Computed values

hexagonal Li3Sb in P63/mmc, carriers: electrons
functional: full matrix elements in PBEsol, on HSE06's bands
electron mobility μe (full matrix elements): 220 cm²/(V s)

rhombohedral Li2Cs2As in R-3m
functional: rev-vdW-DF2
E_f: -0.47 eV per atom